crystal	case	theory	remark	shortest bond length Mo-O [Å]	longest bond length Mo-O [Å]	shortest bond length Mo-Mo [Å]	longest bond length Mo-Mo [Å]	bond length Mo-F (to the adsorbate) [Å]
Mo(110) with one threefold-site O atom per two top-layer Mo atoms (2×1 periodicity)	surface Mo atom (bonded to 2 O and 10 Mo, and to F of the adsorbate; 1.1 Å below the adsorbate-free surface's top heavy atom; one of 2 alike) beside reacted F2 (split into 2 × F (on Mo)), at a coverage of 0.89/nm²	r2SCAN+rVV10	other products may be lower	2.03	2.06	2.68	3.21	2.27